Sn4Y3Ca3 [Amm2]
functional: r2SCAN
elastic tensor component C11: 77.8 GPa
elastic tensor component C12: 36.7 GPa
elastic tensor component C13: 30.3 GPa
elastic tensor component C22: 112 GPa
elastic tensor component C23: 20.0 GPa
elastic tensor component C33: 107 GPa

Zr2YAs3 [Immm]
functional: r2SCAN
elastic tensor component C44: 42.3 GPa
elastic tensor component C55: 117 GPa
elastic tensor component C66: 44.5 GPa